reaction Ru(C6H6)(tmm)(g) + 11 O3(g) → Ru(s) + C6H6(g) + 4 CO2(g) + 11 O2(g) + 3 H2O(g), tmm: trimethylenemethane | ωB97M(2) with measured sublimation enthalpies (remark: the same calculation in ωB97M-V missed its lab check) | reaction enthalpy at 298 K: -45.51 eV
amorphous Al2O3 with 7.2 OH groups/nm², O atom (in a molecule with no bond to the surface; bonded to C; accepting an H bond from O) of intact adsorbed CF3COOH, coverage 0.90 per nm² | r²SCAN ΔSCF on r²SCAN+rVV10 geometries (remark: not checked against measurements; one small patch, and a learned potential made the glass; the surface is metastable, as it has a lower form; at best metastable, as a reacted form is lower) | core-level O 1s binding-energy shift (relative to O bonded to C in gaseous CF3COOH): -1.70 eV | initial-state part of the O 1s shift (relative to O bonded to C in gaseous CF3COOH): -0.32 eV | final-state (screening) part of the O 1s shift (relative to O bonded to C in gaseous CF3COOH): -1.38 eV
one Mo adatom on Mo(110) with substitutional Cu at x = 0.25 in the first atomic layer | RPBE (remark: the same calculation in r2SCAN+rVV10 missed its lab check on metal adatoms; the added element's arrangement is assumed) | adsorption energy from the free atom (negative if bound): -4.583 eV
diffusion of the interstitial H along the Σ13 (510)[001] symmetric tilt grain boundary in diamond-cubic Si, charge -1 | DD-PBE0 (remark: not checked against measurements; no finite-size charge correction) | migration barrier (along [001]): 0.63 eV | migration barrier (along [1-50]): 0.63 eV | migration barrier in the easiest direction minus the bulk's: 0.21 eV